According to PBEsol, trigonal Co4NiCu (P3m1) has an elastic constant C13 of 118.3 GPa, an elastic constant C33 of 398.8 GPa, an elastic constant C44 of 77.71 GPa, a highest spin magnetic moment among all atomic sites of 1.690 μ_B and a ν_VRH of 0.313.
At the PBEsol level, Ti5Zn4Al (P4/mmm) shows an elastic constant C13 of 107.5 GPa, an elastic constant C33 of 155.8 GPa, an elastic constant C44 of 110.8 GPa and a ν_VRH of 0.321.